Simulation summary

Q: What does r²SCAN with HSE06 band edges give for Ca on the Cu site in CaCuAs (P63/mmc, No. 194)?
A: The charge-state transition level (+/0) referenced to the VBM is 0.49 eV and the charge-state transition level (+/0) under the CBM is 0.02 eV.

Task: estimate the r²SCAN result for LiTa3O8 (2 2 -1) (C2/c, No. 15) (O-terminated, with O, 2 O, O, O and LiTa3 beneath, from the bulk band edges).
Answer: EA 4.08 eV